Computed values

GaNi8Hf3 (space group R3m) by r2SCAN -> average volume of hafnium atoms by Bader partitioning 13.3 Å³, average volume of nickel atoms by Bader partitioning 12.8 Å³, average volume of gallium atoms by Bader partitioning 14.6 Å³
Ho4Te3S4 (space group C2/m) by r2SCAN+rVV10 -> ΔE_f -1.99 eV per atom
Al3AgLa2Ge4 (space group P-4m2) by r2SCAN -> absorption cross section per unit volume of a small sphere in water from 400 to 700 nm 12 μm²/μm³, absorption cross section per unit volume of a small sphere in water from 700 to 1350 nm 4.0 μm²/μm³
Sc2C3O9 (space group I213) by r2SCAN shifted to the HSE06 gap -> n_∞ 1.71, high-frequency dielectric constant 2.91, refractive index n (λ = 589 nm) 1.73, reciprocal dispersive power 42, direct-transition absorption onset at α = 1 × 10⁴ cm⁻¹ 6.59 eV, calculated blueshift of the absorption onset from the bandgap 0.01 eV
GaBa6I5 (space group C2/m) by r2SCAN+rVV10 -> plasma energy ħω_p 2.55 eV, rms electron group velocity at E_F 5.12 ×10⁵ m/s, ρλ 39.5 ×10⁻¹⁶ Ω m², minimum plasma frequency 2.30 eV, maximum plasma energy ħω_p 2.72 eV, resistivity–mean free path product along the best axis 35.3 ×10⁻¹⁶ Ω m²
KNaY2Cl8 (space group P2/m) by r2SCAN+rVV10 -> energy separation between the two highest valence bands 0.00 eV
V4YEu3O16 (space group C222) by HSE06 -> calculated electronic band gap 3.46 eV
Pd9Hf2Ca (space group P4/mmm) by r2SCAN -> plasma energy ħω_p 3.50 eV, rms electron group velocity at E_F 5.74 ×10⁵ m/s, ρλ 24.7 ×10⁻¹⁶ Ω m², minimum plasma frequency 3.47 eV, maximum plasma energy ħω_p 3.51 eV, resistivity–mean free path product along the best axis 23.1 ×10⁻¹⁶ Ω m²
Nb3Ca2O8 (space group C2/m) by r2SCAN shifted to the HSE06 gap -> refractive index along the c axis at 589 nm 0.75, principal refractive index at 589 nm (36° from a) 2.10, index of refraction at 29° to the b-axis for a wavelength of 589 nm 2.40
IrZr2 (space group Pnma) by r2SCAN -> ΔE_f -0.77 eV per atom
La2Cu7Zn2Al (space group P2/m) by r2SCAN -> g(E_F) 0.49 per eV per atom
Ba3In4Sn7 (space group C2/m) by r2SCAN -> ΔE_f -0.41 eV per atom
BaB2S4 (space group P21/c) by r2SCAN shifted to the HSE06 gap -> n_∞ 2.22, high-frequency dielectric constant 4.92, refractive index n (λ = 589 nm) 2.29, birefringence in the long-wavelength limit 0.058, birefringence Δn at 589 nm 0.067, reciprocal dispersive power 24
GaYLa (space group Pnma) by r2SCAN -> g(E_F) 0.37 per eV per atom
Cu2SiSe2S (space group Cmc21) by r2SCAN -> shear modulus 34.2 GPa, elastic modulus 89.3 GPa, Poisson ratio 0.31, crystal density 4.90 g/cm^3, bulk modulus under hydrostatic loading 76.7 GPa, universal anisotropy 0.27
NiGa2TeO6 (space group C2/c) by r2SCAN+U -> nearest-neighbour bond length d(Ga–O) 1.82 angstrom, nearest-neighbour bond length d(Te–O) 2.00 angstrom, nearest-neighbour bond length d(Ni–O) 2.03 angstrom
ScBi2Na3O6 (space group C2/m) by r2SCAN -> conduction-band effective mass at 3° from the a axis 0.92 mₑ, electron effective mass along the b axis 0.94 mₑ, electron effective mass at 3° from the normal to the ab plane 4.1 mₑ
K2ErBiTe4 (space group P2/m) by r2SCAN+rVV10 -> principal EFG component V_zz at the Bi site 5.73 ×10²¹ V/m², η_Q(Bi) 0.41, abs(C_Q) for Bi 58.5 MHz, position of the highest-frequency peak in the bismuth NQR spectrum 9.62 MHz
C14H13N3O4S (space group P-1) by r2SCAN+rVV10 -> principal EFG component V_zz at the S site 4.97 ×10²¹ V/m², η_Q(S) 0.05, abs(C_Q) for S 8.34 MHz, position of the highest-frequency peak in the sulfur NQR spectrum 4.17 MHz
C15H7NO3S (space group P-1) by r2SCAN+rVV10 shifted to the HSE06 gap -> calculated blueshift of the absorption onset from the bandgap 0.06 eV, direct-transition absorption onset at α = 10 × 10⁴ cm⁻¹ 2.58 eV, direct contribution to the absorption coefficient at 589 nm 0.00 per μm, ideal solar cell efficiency for a 0.5 μm thick absorber with direct absorption only 11.5 %
ScTe5 (space group Cmcm) by r2SCAN+rVV10 -> 3d orbital population per Sc atom (occupied states) 1.9, DOS-weighted average of E − E_F over occupied Sc 3d states -1.87 eV, 5s orbital population per Te atom (occupied states) 1.9, DOS-weighted average of E − E_F over occupied Te 5s states -10.98 eV, 5p orbital population per Te atom (occupied states) 4.2, DOS-weighted average of E − E_F over occupied Te 5p states -2.59 eV
Er2LaNa3S6 (space group C2/m) by HSE06 (remark: 4f levels left out) -> calculated smallest valence-to-conduction band separation at the same k-point 3.63 eV
In2ZnBa2 (space group C2/m) by r2SCAN -> nearest-neighbour bond length d(Zn–In) 2.83 angstrom, nearest-neighbour bond length d(Ba–Zn) 3.49 angstrom, nearest-neighbour bond length d(Ba–In) 3.51 angstrom
Cu2Pt3Co (space group Cmmm) by r2SCAN -> Co 3d partial density of states at the Fermi level per eV per Co atom 0.61, Pt 5d partial density of states at the Fermi level per eV per Pt atom 0.33, Cu 3d partial density of states at the Fermi level per eV per Cu atom 0.19